Computed values

formula & system & method & calculated Kane energy at the minimum direct band gap [eV] \\
\hline
MgO & gap: G0W0, wavelength: 589, thickness: 500 & r2SCAN & 12.29 \\